With DFT-r2SCAN, we obtain for Ni4HfAs2 in P42/mnm an average volume per atom of 13 Å3/atom.